Relaxed structures from a DFT study of Ca on Zn's site in MgZnO2 (Pmc21)

They can include metastable forms and reference structures, such as a clean host or a free molecule. Learned potentials proposed many of the starting structures, and made any amorphous part.

A periodic cell (CaMg16O32Zn15), relaxed in r2SCAN with forces of up to 0.20 eV/Å left:
64
Lattice="-6.5291 5.614 5.1527 -6.5291 5.614 -5.1527 -6.5291 -5.614 5.1527" pbc="T T T"
Mg -6.581 4.614 -2.582
Mg -9.798 4.677 -2.571
O -8.205 3.732 -1.975
O -4.898 3.782 -2.007
O -9.824 6.543 -1.973
Mg -9.79 0.948 -0.078
Mg -6.539 0.978 0.01
Mg -3.26 0.979 0.011
Zn -8.175 3.744 0.007
Zn -11.428 3.764 -0.041
Zn -4.898 3.75 -0.019
Mg -9.807 6.59 -0.01
Zn -11.429 9.367 0.018
O -11.427 1.863 0.428
O -8.188 1.861 0.587
O -4.9 1.872 0.582
O -13.055 4.717 0.597
O -9.802 4.717 0.596
O -6.533 4.658 0.624
O -11.429 7.488 0.602
O -13.066 10.322 0.593
Mg -9.746 -0.998 2.57
Mg -6.53 -0.937 2.583
Zn -14.72 1.864 2.578
Zn -8.137 1.864 2.578
Zn -4.9 1.877 2.566
Mg -6.529 4.626 2.581
Mg -13.083 4.755 2.571
Mg -9.775 4.758 2.57
Zn -14.708 7.494 2.57
Zn -11.43 7.499 2.587
Ca -11.428 1.892 2.661
O -4.899 -1.866 3.117
O -16.335 6.513 3.104
O -8.123 -1.882 3.178
O -6.505 0.93 3.18
O -4.9 3.745 3.183
O -14.671 3.759 3.156
O -8.187 3.76 3.154
O -11.428 4.012 3.221
O -13.08 6.6 3.197
O -9.779 6.602 3.198
O -13.242 0.804 3.263
O -9.614 0.805 3.263
Mg -6.537 -4.666 5.077
Mg -6.522 0.975 5.142
Zn -14.685 3.752 5.146
Zn -8.173 3.753 5.143
Zn -8.151 -1.87 5.16
Mg -13.109 0.916 5.206
Mg -9.747 0.915 5.206
Zn -11.43 3.823 5.177
O -11.428 1.872 5.631
O -8.139 -3.754 5.74
O -14.715 1.879 5.747
O -8.143 1.881 5.746
O -16.321 4.709 5.745
O -9.793 -0.957 5.778
O -13.084 4.724 5.774
O -9.774 4.724 5.772
Mg -9.799 -0.989 7.734
Zn -14.677 1.879 7.724
Zn -11.429 1.873 7.667
O -13.05 0.899 8.26

A periodic cell (CaMg16O32Zn15, charge +2), relaxed in r2SCAN with forces of up to 0.21 eV/Å left:
64
Lattice="-6.5291 5.614 5.1527 -6.5291 5.614 -5.1527 -6.5291 -5.614 5.1527" pbc="T T T"
Mg -6.422 4.452 -2.59
O -4.865 3.526 -1.968
O -8.148 3.812 -1.998
O -9.804 6.524 -1.938
Mg -9.784 0.932 -0.092
Zn -11.408 3.849 -0.117
Mg -6.527 0.993 -0.029
Mg -3.243 0.974 -0.043
Zn -4.891 3.686 -0.006
Zn -8.179 3.763 -0.023
Mg -13.078 6.556 0.018
Mg -9.771 6.557 0.025
Zn -11.402 9.326 0.014
O -11.441 1.887 0.219
O -4.875 1.815 0.634
O -8.203 1.856 0.602
O -9.788 4.686 0.629
O -11.426 7.44 0.563
O -13.024 10.325 0.612
O -6.527 4.585 0.665
O -13.039 4.682 0.652
Ca -11.811 2.228 2.329
Zn -15.075 2.052 2.446
Mg -6.553 -0.924 2.523
Mg -3.242 -0.923 2.536
Zn -7.861 2.051 2.454
Zn -11.398 7.339 2.542
Zn -14.728 7.56 2.518
Mg -9.882 -1.099 2.563
Zn -4.916 1.847 2.597
Mg -6.496 4.628 2.606
Mg -9.74 4.747 2.597
Mg -13.112 4.843 2.615
O -4.899 -1.754 3.096
O -16.294 6.537 3.101
O -8.172 -1.806 3.157
O -6.558 0.914 3.205
O -4.871 3.722 3.188
O -14.656 3.751 3.15
O -8.161 3.756 3.195
O -9.697 6.591 3.162
O -13.129 6.662 3.175
O -11.434 4.116 3.264
O -10.696 0.594 3.412
O -12.214 0.456 3.557
Mg -6.547 -4.708 4.977
Zn -8.13 -1.832 5.13
Zn -14.679 3.751 5.165
Zn -11.418 3.842 5.209
Zn -8.159 3.753 5.19
Mg -9.899 0.932 5.31
Mg -12.957 0.892 5.448
O -8.211 1.845 5.669
O -14.641 1.85 5.661
O -13.103 4.754 5.733
O -9.739 4.75 5.749
O -8.085 -3.755 5.761
O -9.788 -0.971 5.777
O -11.418 1.988 5.84
O -16.322 4.706 5.766
Mg -9.804 -0.942 7.735
Zn -14.675 1.945 7.662
Zn -11.403 1.952 7.824
O -13.07 0.913 8.175

A periodic cell (CaMg16O32Zn15), relaxed in HSE06:
64
Lattice="-6.5291 5.614 5.1527 -6.5291 5.614 -5.1527 -6.5291 -5.614 5.1527" pbc="T T T"
Mg -6.581 4.623 -2.581
O -8.203 3.736 -1.974
O -4.9 3.787 -2.004
O -9.829 6.545 -1.973
Mg -9.792 0.948 -0.072
Mg -6.538 0.976 0.007
Mg -3.261 0.976 0.007
Zn -8.182 3.743 0.008
Zn -11.429 3.756 -0.044
Zn -4.9 3.753 -0.018
Mg -9.809 6.588 -0.008
Zn -11.428 9.369 0.018
O -11.428 1.86 0.448
O -8.186 1.86 0.588
O -4.899 1.874 0.579
O -13.05 4.714 0.597
O -9.807 4.714 0.597
O -6.538 4.657 0.621
O -11.428 7.49 0.605
O -13.068 10.32 0.592
Mg -9.747 -0.991 2.572
Mg -6.529 -0.935 2.581
Mg -3.269 -0.935 2.581
Zn -14.726 1.859 2.578
Zn -8.131 1.859 2.578
Zn -4.899 1.886 2.562
Mg -16.326 4.629 2.58
Mg -6.532 4.629 2.58
Mg -13.077 4.75 2.574
Mg -9.78 4.75 2.574
Zn -14.705 7.499 2.568
Zn -11.428 7.505 2.589
Ca -11.428 1.885 2.658
O -4.899 -1.864 3.118
O -16.331 6.518 3.108
O -8.124 -1.878 3.178
O -6.498 0.931 3.18
O -14.67 3.756 3.155
O -8.187 3.756 3.154
O -4.9 3.752 3.184
O -11.428 3.982 3.219
O -13.077 6.598 3.192
O -9.779 6.598 3.193
O -13.226 0.819 3.254
O -9.631 0.819 3.255
Mg -6.536 -4.666 5.081
Mg -6.519 0.974 5.145
Zn -14.681 3.753 5.143
Zn -8.176 3.753 5.143
Zn -8.146 -1.871 5.16
Mg -13.11 0.915 5.202
Mg -9.746 0.915 5.203
Zn -11.428 3.812 5.179
O -11.428 1.865 5.638
O -8.142 -3.753 5.74
O -14.715 1.88 5.745
O -8.142 1.88 5.746
O -16.318 4.706 5.745
O -9.79 -0.957 5.774
O -13.079 4.722 5.771
O -9.778 4.722 5.771
Zn -14.681 1.885 7.72
Zn -11.429 1.874 7.677
O -13.055 0.903 8.261

A periodic cell (CaMg16O32Zn15, charge +2), relaxed in HSE06 with forces of up to 0.19 eV/Å left:
64
Lattice="-6.5291 5.614 5.1527 -6.5291 5.614 -5.1527 -6.5291 -5.614 5.1527" pbc="T T T"
Mg -6.422 4.454 -2.587
O -4.864 3.536 -1.963
O -8.146 3.806 -2
O -9.804 6.524 -1.942
Mg -9.786 0.93 -0.081
Zn -11.402 3.845 -0.119
Mg -6.525 0.993 -0.027
Mg -3.242 0.97 -0.044
Zn -4.887 3.692 0.001
Zn -8.175 3.765 -0.025
Mg -13.077 6.555 0.019
Mg -9.769 6.56 0.025
Zn -11.407 9.326 0.01
O -11.443 1.885 0.244
O -4.873 1.818 0.634
O -8.202 1.859 0.602
O -13.035 4.676 0.65
O -9.786 4.688 0.62
O -11.426 7.442 0.564
O -13.028 10.322 0.615
O -6.525 4.593 0.662
Ca -11.829 2.214 2.323
Zn -15.091 2.064 2.442
Mg -6.554 -0.925 2.523
Mg -3.238 -0.925 2.532
Zn -7.862 2.061 2.451
Zn -11.399 7.35 2.542
Zn -14.727 7.547 2.52
Mg -9.882 -1.092 2.568
Zn -4.92 1.845 2.599
Mg -6.496 4.633 2.603
Mg -9.748 4.739 2.591
Mg -13.106 4.84 2.614
O -4.897 -1.752 3.097
O -16.297 6.538 3.112
O -8.174 -1.807 3.162
O -6.566 0.915 3.201
O -4.872 3.723 3.186
O -14.652 3.754 3.15
O -8.16 3.762 3.191
O -11.437 4.077 3.249
O -9.704 6.583 3.16
O -13.123 6.654 3.176
O -10.718 0.614 3.398
O -12.196 0.47 3.547
Mg -6.544 -4.714 4.981
Zn -8.129 -1.834 5.135
Zn -8.158 3.745 5.184
Zn -14.673 3.755 5.166
Zn -11.415 3.839 5.202
Mg -9.899 0.938 5.305
Mg -12.956 0.898 5.449
O -8.21 1.841 5.672
O -14.639 1.854 5.666
O -9.737 4.745 5.743
O -13.096 4.755 5.732
O -8.081 -3.757 5.767
O -9.785 -0.963 5.777
O -11.417 1.985 5.844
O -16.322 4.701 5.769
Mg -9.805 -0.936 7.737
Zn -14.676 1.939 7.667
Zn -11.403 1.953 7.828
O -13.068 0.915 8.184

A periodic cell (CaMg16O32Zn15, charge +2), relaxed in DD-RSH-CAM:
64
Lattice="-6.5291 5.614 5.1527 -6.5291 5.614 -5.1527 -6.5291 -5.614 5.1527" pbc="T T T"
Mg -6.419 4.456 -2.587
O -4.871 3.531 -1.97
O -8.142 3.81 -2.005
O -9.797 6.536 -1.947
Mg -9.784 0.931 -0.09
Zn -11.406 3.85 -0.119
Mg -6.521 0.975 -0.034
Mg -3.252 0.958 -0.048
Zn -4.892 3.694 0.003
Zn -8.175 3.77 -0.028
Mg -9.77 6.558 0.017
Zn -11.41 9.333 0.005
O -11.442 1.886 0.24
O -4.877 1.818 0.628
O -8.192 1.859 0.587
O -13.043 4.683 0.639
O -9.786 4.694 0.619
O -11.426 7.442 0.555
O -13.029 10.325 0.621
O -6.53 4.599 0.67
Ca -11.749 2.188 2.338
Zn -15.096 2.086 2.425
Zn -7.842 2.076 2.435
Mg -6.557 -0.913 2.528
Mg -3.236 -0.915 2.536
Zn -11.406 7.348 2.538
Zn -14.721 7.544 2.528
Mg -9.889 -1.107 2.562
Zn -4.916 1.844 2.598
Mg -9.752 4.748 2.588
Mg -6.495 4.652 2.604
Mg -13.101 4.832 2.601
O -4.898 -1.743 3.095
O -16.299 6.544 3.113
O -8.178 -1.805 3.152
O -6.561 0.926 3.201
O -4.875 3.73 3.18
O -14.662 3.769 3.152
O -8.156 3.773 3.185
O -11.435 4.068 3.249
O -13.122 6.638 3.174
O -9.713 6.581 3.162
O -10.726 0.569 3.434
O -12.174 0.45 3.557
Mg -6.545 -4.713 4.985
Zn -8.134 -1.831 5.128
Mg -6.551 0.942 5.167
Zn -8.162 3.749 5.183
Zn -14.676 3.754 5.169
Zn -11.416 3.84 5.212
Mg -9.903 0.924 5.329
Mg -12.955 0.891 5.441
O -14.638 1.848 5.672
O -8.214 1.84 5.675
O -13.097 4.747 5.741
O -8.093 -3.757 5.751
O -9.787 -0.97 5.791
O -11.422 1.972 5.85
O -16.326 4.707 5.771
O -9.742 4.744 5.752
Mg -9.811 -0.922 7.741
Zn -14.68 1.93 7.674
Zn -11.409 1.957 7.835
O -13.071 0.921 8.198

A periodic cell (CaMg16O32Zn15), relaxed in DD-RSH-CAM:
64
Lattice="-6.5291 5.614 5.1527 -6.5291 5.614 -5.1527 -6.5291 -5.614 5.1527" pbc="T T T"
Mg -6.581 4.631 -2.579
O -8.202 3.742 -1.98
O -4.9 3.79 -2.006
O -9.83 6.542 -1.967
Mg -9.79 0.943 -0.067
Mg -6.537 0.969 0.004
Mg -3.262 0.969 0.004
Zn -8.181 3.743 0.008
Zn -11.429 3.759 -0.048
Zn -4.9 3.754 -0.014
Mg -13.048 6.58 -0.006
Mg -9.809 6.58 -0.006
Zn -11.428 9.369 0.015
O -11.428 1.858 0.438
O -8.182 1.856 0.584
O -4.899 1.869 0.575
O -13.051 4.713 0.602
O -9.807 4.713 0.601
O -6.539 4.663 0.623
O -11.428 7.486 0.6
O -13.067 10.32 0.598
Mg -9.748 -0.983 2.574
Mg -6.53 -0.93 2.579
Mg -3.269 -0.93 2.579
Zn -14.731 1.858 2.579
Zn -8.125 1.858 2.579
Zn -4.899 1.884 2.564
Mg -6.531 4.642 2.577
Mg -13.075 4.748 2.575
Mg -9.782 4.748 2.575
Zn -14.702 7.499 2.568
Zn -11.428 7.505 2.588
Ca -11.429 1.884 2.651
O -4.899 -1.857 3.112
O -16.328 6.521 3.118
O -8.126 -1.873 3.173
O -6.497 0.928 3.186
O -14.675 3.761 3.152
O -8.182 3.761 3.152
O -4.899 3.759 3.175
O -11.428 3.977 3.218
O -13.076 6.591 3.193
O -9.781 6.591 3.194
O -13.226 0.821 3.254
O -9.631 0.821 3.255
Mg -6.538 -4.671 5.086
Zn -14.683 3.753 5.145
Zn -8.174 3.753 5.145
Zn -8.147 -1.871 5.16
Mg -13.111 0.914 5.196
Mg -9.746 0.914 5.197
Zn -11.429 3.812 5.181
O -11.428 1.86 5.642
O -8.146 -3.758 5.736
O -14.715 1.874 5.742
O -8.142 1.874 5.743
O -9.79 -0.951 5.776
O -16.319 4.706 5.75
O -13.079 4.723 5.773
O -9.778 4.722 5.773
Mg -9.797 -0.972 7.73
Zn -14.684 1.885 7.721
Zn -11.429 1.872 7.685
O -13.058 0.907 8.271
